We ran r²SCAN on a (110)-oriented tetragonal HfTa4Ir5 surface [P4/mmm] (slab thickness = 8.1 Å) and found that its mean distance to the nearest neighbour is 2.653 Å, its distance between the film's outermost nuclei is 7.174 Å and its shortest distance between two atoms is 2.585 Å.

We ran HSE06 on the (010) surface of Ag2ClBr [Fmm2] (17.7 Å film) and found that its calculated smallest direct gap is 3.000 eV.

We ran HSE06+D3(BJ) on an isolated sheet of monoclinic W3Mo2S10 [Cm] (1 layer thick) and found that its calculated band gap is 2.21 eV.

When a (11-20)-oriented rhombohedral Co2AgCu surface [R3m] (slab thickness = 5.2 Å) is calculated with HSE12s (remark: doubtful: the cells may be in different spin or electronic states, so their differences needn't come from the stated change), the work function is 4.16 eV.

When a (100)-oriented monoclinic Fe5Pt5Pd2 surface [C2/m] (slab thickness = 12.1 Å) is calculated with GGA-PBEsol, the mean distance to the nearest neighbour is 2.558 Å, the distance between the film's outermost nuclei is 10.65 Å and the shortest distance between two atoms is 2.462 Å.

When a (010)-oriented orthorhombic Y6Rh5Cu surface [Cmmm] (slab thickness = 21.5 Å) is calculated with PET-OMAD-S (machine-learned potential), the surface energy is 1.22 J/m2.

When a Hf-for-Ta substitution (Hf(Ta)) in 1T-tantalum disulfide (1 of 9 replaced) is calculated with HSE06+D3(BJ), the density of states within about 0.4 eV of the Fermi level is 0.334 states/eV per atom.

We ran PET-OMAD-S (machine-learned potential) on tetragonal Sc4Zr5 [I4/mmm] and found that its shear modulus (Hill average) is 26.15 GPa, its Young's modulus (Hill average) is 69.20 GPa, its elastic constant C11 is 106.3 GPa, its elastic constant C12 is 34.83 GPa, its elastic constant C13 is 56.28 GPa and its elastic constant C33 is 79.47 GPa.

We ran GGA-PBEsol on a (11-20)-oriented slab of Y2CuAs2 (thickness t ≈ 8 Å (ordered-cell indices), Au substitution at the outermost Cu sites) and found that its work function is 4.06 eV.

When a (001)-oriented slab of Pd4Au3 (~10 Å thick ({110} of the parent cubic lattice), outermost Pd replaced by Pt) is calculated with LDA, the work function is 5.58 eV.

We ran GGA-PBEsol on a Se-for-C substitution (Se(C)) in rock salt niobium carbide [Fm-3m] (1 of 16 replaced) and found that its substitution energy is 2.16 eV.

When a (0001)-oriented rhombohedral CaPd3Au2 surface [R-3m] (slab thickness = 14.0 Å) is calculated with r²SCAN, the mean distance to the nearest neighbour is 2.814 Å, the distance between the film's outermost nuclei is 12.68 Å and the shortest distance between two atoms is 2.781 Å.